Computed values

## Ba3Sr2In4 (space group P-3m1)
r2SCAN+SOC results
DOS near E_F (about ±0.4 eV): 0.719 states/eV per atom

## NiCuSn2 (space group P-3m1), In substituting for Sn, 1 in 18
HSE results
DOS near E_F (about ±0.4 eV): 0.301 states/eV per atom